Computed values

SrCaLa2Cu (space group P4/mmm); HSE06 (remark: without LO-TO splitting); highest-frequency Γ mode without LO–TO splitting 200 1/cm
copper metavanadate (space group P-1, no. 2), +1% [001] uniaxial strain; WC; theoretical bandgap 0.59 eV